DFT results

We ran transition-state theory on optB88-vdW//r²SCAN+rVV10 (no better than guessing on published processes) on the initial uptake of tricarbonyl(2,3-dimethylbutadiene)ruthenium with no inhibitor on pristine TiN(100) compared to amorphous Si3N4 bearing NH2 (4.3 nm⁻²) and NH (4.3 nm⁻²) (precursor pressure of 10 Pa) (remark: r2SCAN+rVV10 missed its lab check on sticking probabilities; first steps on ideal surfaces, not a film's selectivity; one patch of a glass that a learned potential made; the slab has a lower form; this approach missed its lab check on selectivity; uptake on TiN(100) is rough) and found that its log10 of the uptake rate on TiN(100) over that on Si3N4 (150 °C) is 14.2, its log10 of the uptake rate on TiN(100) over that on Si3N4 (250 °C) is 12.3 and its log10 of the uptake rate on TiN(100) over that on Si3N4 (350 °C) is 10.6.